Relaxed structures from a DFT study of the aqueous equilibrium [Fe(C2H4NO2)(H2O)4]⁺ + C2H4NO2⁻ ⇌ [Fe(C2H4NO2)2(H2O)2] + 2 H2O; ligand, in any protonation state: glycinate

They can include metastable forms and fragments. Learned potentials proposed many of the starting structures.

A dissolved species (4 C, 1 Fe, 12 H, 2 N and 6 O atoms, quintet), relaxed in B3LYP-D4 in a continuum of water:
25
pbc="F F F"
Fe -0.012 0.307 0.305
N -0.779 -1.639 0.976
C -2.111 -1.876 0.398
C -2.31 -1.105 -0.912
O -1.495 -0.152 -1.149
O -3.265 -1.423 -1.651
H -0.121 -2.351 0.649
H -0.807 -1.724 1.993
H -2.876 -1.505 1.098
H -2.317 -2.943 0.224
N 1.7 -0.353 -0.923
C 1.949 0.677 -1.942
C 1.499 2.067 -1.478
O 0.68 2.115 -0.494
O 1.917 3.066 -2.093
H 2.521 -0.466 -0.325
H 1.541 -1.261 -1.363
H 3.003 0.728 -2.254
H 1.354 0.444 -2.839
O 1.266 0.46 2.12
O -1.517 1.395 1.524
H 1.128 1.243 2.677
H 2.225 0.415 1.981
H -1.941 2.151 1.089
H -1.232 1.728 2.39

A dissolved species (4 C, 1 Fe, 10 H, 2 N and 5 O atoms, quintet), relaxed in B3LYP-D4 in a continuum of water:
22
pbc="F F F"
Fe 0.23 0.145 0.108
N -0.795 1.998 -0.465
C -2.201 1.876 -0.046
C -2.373 0.885 1.109
O -1.41 0.054 1.309
O -3.426 0.898 1.766
H -0.352 2.787 0.01
H -0.735 2.196 -1.465
H -2.792 1.475 -0.884
H -2.647 2.84 0.239
N 1.13 -1.794 0.604
C 1.144 -2.605 -0.624
C 1.127 -1.738 -1.886
O 0.753 -0.514 -1.745
O 1.432 -2.249 -2.976
H 2.084 -1.644 0.941
H 0.637 -2.285 1.352
H 0.23 -3.218 -0.661
H 2.002 -3.292 -0.673
O 1.85 1.201 1.022
H 2.318 0.826 1.785
H 1.795 2.157 1.18

A dissolved species (4 C, 1 Fe, 14 H, 2 N and 7 O atoms, quintet), relaxed in B3LYP-D4 in a continuum of water:
28
pbc="F F F"
Fe 0.353 -0.261 -0.838
N 0.583 1.623 0.311
C -0.152 1.844 1.565
C -1.664 2.03 1.403
O -2.328 2.107 2.465
O -2.157 2.132 0.238
H 0.414 2.41 -0.322
H 1.584 1.659 0.518
H 0.212 2.743 2.095
H 0.018 0.992 2.239
N -0.761 -1.444 0.665
C 0.18 -1.935 1.683
C 1.636 -1.906 1.205
O 1.894 -1.232 0.147
O 2.494 -2.505 1.879
H -1.527 -0.932 1.105
H -1.191 -2.231 0.175
H 0.135 -1.28 2.567
H -0.058 -2.954 2.024
O 1.698 0.605 -2.352
O -1.438 0.557 -1.701
O 0.14 -1.957 -2.292
H 1.732 1.568 -2.471
H 1.672 0.235 -3.248
H -1.316 1.038 -2.533
H -1.734 1.236 -1.017
H -0.724 -2.399 -2.285
H 0.304 -1.744 -3.224

A dissolved species (4 C, 1 Fe, 14 H, 2 N and 7 O atoms, quintet), relaxed in B3LYP-D4 in a continuum of water:
28
pbc="F F F"
Fe -1.866 -0.168 0.345
N -0.966 -2.16 -0.112
C 0.495 -2.257 -0.243
C 1.063 -1.406 -1.378
O 2.276 -1.06 -1.281
O 0.325 -1.134 -2.366
H -1.267 -2.779 0.644
H -1.408 -2.532 -0.957
H 0.963 -1.955 0.702
H 0.819 -3.294 -0.451
N 2.738 0.5 0.924
C 2.104 1.812 0.653
C 0.587 1.708 0.524
O -0.023 2.754 0.209
O 0.065 0.577 0.752
H 3.749 0.61 1.073
H 2.597 -0.172 0.117
H 2.349 2.503 1.471
H 2.524 2.215 -0.278
O -2.558 1.974 0.461
O -3.199 -0.879 1.537
O -1.972 0.052 -1.791
H -1.688 2.438 0.318
H -3.818 -0.226 1.895
H -1.145 -0.389 -2.137
H -3.129 2.244 -0.274
H 2.347 0.063 1.768
H -1.961 0.961 -2.126

A dissolved species (4 C, 1 Fe, 14 H, 2 N and 7 O atoms, quintet), relaxed in B3LYP-D4 in a continuum of water:
28
pbc="F F F"
Fe 0.356 -0.259 -0.837
N 0.577 1.623 0.315
C -0.159 1.838 1.57
C -1.672 2.016 1.406
O -2.339 2.081 2.467
O -2.163 2.125 0.24
H 0.405 2.411 -0.315
H 1.578 1.662 0.523
H 0.199 2.737 2.101
H 0.015 0.986 2.241
N -0.761 -1.448 0.66
C 0.178 -1.94 1.679
C 1.635 -1.909 1.204
O 1.895 -1.231 0.148
O 2.492 -2.511 1.877
H -1.527 -0.935 1.1
H -1.191 -2.233 0.168
H 0.131 -1.288 2.565
H -0.06 -2.96 2.016
O 1.695 0.611 -2.355
O -1.435 0.562 -1.704
O 0.154 -1.957 -2.291
H 1.778 1.575 -2.422
H 1.601 0.297 -3.268
H -1.303 1.054 -2.529
H -1.736 1.234 -1.016
H -0.722 -2.373 -2.329
H 0.382 -1.768 -3.215

A dissolved species with 12 outer waters (4 C, 1 Fe, 36 H, 2 N and 18 O atoms, quintet), relaxed in B3LYP-D4 in a continuum of water:
61
pbc="F F F"
Fe 0.183 -0.451 0.953
N -1.163 -2.047 1.56
C -2.529 -1.753 1.112
C -2.519 -0.982 -0.202
O -1.403 -0.486 -0.572
O -3.588 -0.867 -0.845
H -0.833 -2.9 1.087
H -1.147 -2.232 2.564
H -3.033 -1.114 1.855
H -3.144 -2.657 0.987
N 1.691 -1.497 -0.303
C 2.144 -0.575 -1.352
C 2.045 0.876 -0.897
O 1.377 1.096 0.171
O 2.581 1.779 -1.573
H 2.475 -1.737 0.308
H 1.349 -2.366 -0.715
H 3.177 -0.769 -1.685
H 1.494 -0.678 -2.234
O 1.41 -0.658 2.757
O -0.938 1.185 1.935
H 1.352 0.155 3.304
H 2.364 -0.762 2.51
H -0.973 1.95 1.306
H -0.432 1.507 2.712
O -1.01 3.237 0.064
H -0.117 3.621 -0.082
H -1.166 2.728 -0.762
O 1.571 4.194 -0.627
H 1.971 3.372 -1.008
H 1.539 4.828 -1.358
O -0.677 -4.272 -0.445
H 0.14 -4.79 -0.481
H -0.632 -3.671 -1.229
O -3.396 0.175 -3.374
H -2.644 0.789 -3.251
H -3.522 -0.188 -2.462
O -2.368 -2.08 -4.534
H -3.088 -2.727 -4.57
H -2.783 -1.255 -4.167
O 0.933 1.841 3.875
H 1.502 2.397 3.289
H 0.94 2.254 4.751
O 4.813 1.619 1.468
H 4.013 2.168 1.651
H 5.467 1.893 2.128
O -1.216 1.616 -2.247
H -0.33 1.615 -2.64
H -1.245 0.809 -1.671
O 3.941 -0.952 1.816
H 4.575 -1.414 2.384
H 4.309 -0.038 1.703
O -5.996 -1.786 0.115
H -6.52 -0.984 0.261
H -5.123 -1.456 -0.207
O -0.54 -2.428 -2.485
H -0.76 -1.66 -1.923
H -1.196 -2.39 -3.221
O 2.405 2.894 1.856
H 2.3 3.758 1.424
H 1.97 2.266 1.219
